Simulation summary

HfZrO₄ in Pc, no. 7, Y–W defect pair (Y(Hf)–W(Hf)), polar orthorhombic phase, Hf and Zr in alternate (001) planes, charge 0, spin 1/2, about C1 symmetry, nucleus: Zr with 7 O at 2.03 to 2.27 Å, 3.49 Å from the atom with the most spin
functional: PBEsol on HSE06 geometries
remark: hardly checked against measurements for such a metal; the isotropic part lacks core polarization
b(⁹¹Zr) (axial hf coupling, A∥ = a + 2b): 0.33 MHz

monoclinic ZrO₂, vacancy–Ga defect pair (v(O)–Ga(Zr)), charge +2, spin 1/2, on the O site with 3 Zr at a mean 2.09 Å, about C1 symmetry, nucleus: Zr with 7 O at 2.04 to 2.28 Å, 4.7 Å from the atom with the most spin
functional: HSE
remark: the isotropic part lacks core polarization
b(⁹¹Zr) (axial hf coupling, A∥ = a + 2b): -1.29 MHz